With PBEsol on rescaled r2SCAN geometries, we obtain for interstitial F in V (Im-3m) (under 1 bar each of HF and H2, if no compound forms) (remark: not checked against measurements; run without spin, though r2SCAN would give the crystal moments) a log10 of the fluorine solubility (atoms per host atom) at 100 °C of -13.8, a log10 of the fluorine solubility (atoms per host atom) at 400 °C of -9.5 and a log10 of the fluorine solubility (atoms per host atom) at 800 °C of -7.5.
With PBEsol on rescaled r2SCAN geometries, we obtain for a F interstitial defect in tantalum hemicarbide (Ta2C) (No. 164) (P_HF = P_H2 = 1 bar, solid solution only, compounds not considered) (remark: not checked against measurements) a log10 of the fluorine solubility (atoms per host atom) at 100 °C of -31.3, a log10 of the fluorine solubility (atoms per host atom) at 400 °C of -19.7 and a log10 of the fluorine solubility (atoms per host atom) at 800 °C of -14.3.